IrPtGeSi (space group Pmn21), (100) surface, 7.2 Å film / vdW-DF2 / density of electronic states g(E) within roughly 0.2 eV on either side of the Fermi level 0.496 states/eV per atom
Mo₃S₄Se₂ (space group Cm) / PET-OMAD-S+D3(BJ) (machine-learned potential) (remark: without LO-TO splitting) / top zone-centre optical mode 444 1/cm
Hf₄Co₇Ge₆ (space group Im3̄m) / DFT-PBEsol / density of electronic states g(E) within roughly 0.4 eV on either side of the Fermi level 0.447 states/eV per atom
Ga₂Al₃As₂Sb₂P (space group Cm) / DFT-PBE / formation enthalpy -0.30 eV per atom
rock-salt ZrC (space group Fm-3m) / DFT-r2SCAN / density of electronic states g(E) within roughly 0.4 eV on either side of the Fermi level 0.129 states/eV per atom
TiVP₂Te₆ (space group C2) / DFT-HSE06 (remark: doubtful) / highest spin magnetic moment among all atomic sites 2.427 μ_B
NbWSSe₃ (space group P3m1), neutral W interstitial, 24-atom supercell, referenced to the pure elements / DFT-PBEsol (remark: doubtful: it includes the strain energy of another functional's geometry) / E_form 1.86 eV
germanium / DFT-PBE / unit-cell parameter a 5.764 Å / volumetric mass density 5.039 g cm⁻³ / mean NN distance 2.496 Å / average distance d_avg from Ge to the 4 nearest atoms 2.496 Å; vs expt.: a = 5.66 Å (diamond, 300 K), density 5.323 g/cm³ (at STP)
AlBAs₂ (112̄0) surface (space group R3m), 12.8 Å slab / DFT-HSE06 / ionisation energy 5.11 eV
BaFe₂PbO₆ (space group P4/mmm), F replacing O (6-fold site), doped with 8.33% fluorine / DFT-PBEsol / density of electronic states g(E) within roughly 0.4 eV on either side of the Fermi level 0.291 states/eV per atom / near-E_F spin polarization -26.88 % / total spin magnetic moment of the cell 13.97 μ_B / highest spin magnetic moment among all atomic sites 2.909 μ_B
orthorhombic TiNiSi (space group Pnma), (001) surface, 3.5 Å film / DFT-PBEsol / density of electronic states g(E) within roughly 0.2 eV on either side of the Fermi level 1.165 states/eV per atom
TiAl3 (space group C2/m), Mn substituting for Ti, 1 in 6 / DFT-PBEsol / unit-cell parameter a 9.434 Å / b-axis length 2.842 Å / c-axis lattice parameter 9.579 Å / ⟨d_NN⟩ (dopant site, 12-fold coordination) 2.767 Å / per-atom volume change ΔV/V_0 -1.736 %
CaZrSi₂ (space group Amm2) / DFT-PBE (remark: without LO-TO splitting) / top zone-centre optical mode 375 1/cm
Si₃Ge (space group P4̄m2) / DFT-PBE / volume 21.2 Å3/atom
Sn₃Ge₆Se₄S₂Te₃ (space group Cm) / DFT-PBE / average distance d_avg from Se to the 3 nearest atoms 2.799 Å / average distance d_avg from S to the 3 nearest atoms 2.641 Å
Ga₂Al₂N₃As (space group Pm), neutral Al vacancy (3-fold site), 32-atom supercell, referenced to the pure elements / PET-OMAD-S (machine-learned potential) / E_form 2.70 eV
pentatantalum trisilicide (space group Fmmm), As replacing Si (9-fold site), 1 of 12 replaced / DFT-PBE (remark: doubtful: it includes the strain energy of another functional's geometry) / substitutional energy 1.08 eV
zinc-blende SiGe (1 1 0) surface, 6.0-Å-thick slab passivated with hydrogen / DFT-r2SCAN / calculated direct gap E_g,dir 1.795 eV
tetragonal barium peroxide (space group I4/mmm), F replacing O, doped with 25% fluorine / DFT-HSE06 (remark: doubtful) / calculated largest spacing between adjacent energy levels near the Fermi level 2.469 eV
Si12CN15 (space group P3) / PW91 / highest spin magnetic moment among all atomic sites 0.581 μ_B
MgZn₄O₅ (space group I4̄), neutral O vacancy (next to 4 Zn), 40-atom supercell / DFT-PBEsol / mean radial shift ⟨Δr⟩ of the defect's first neighbours (negative if inward) -0.218 Å / largest atomic shift in the host crystal 0.219 Å
indium antimonide (1 1 0) surface, 11.6 Å slab / PET-OMat-S (machine-learned potential) / γ_surf 0.35 J/m2
InAlSb₂ (space group P3m1), neutral Sb vacancy (next to 1 Al and 3 In), 36-atom supercell / DFT-HSE06 (remark: doubtful: the k-mesh, or the interpolation on it, may be too coarse) / total spin magnetic moment of the cell 1 μ_B / highest spin magnetic moment among all atomic sites 0.065 μ_B
gallium antimonide, film with its surfaces parallel to the (110) planes, approximately 11 Å thick / DFT-PBE / ionisation energy 4.49 eV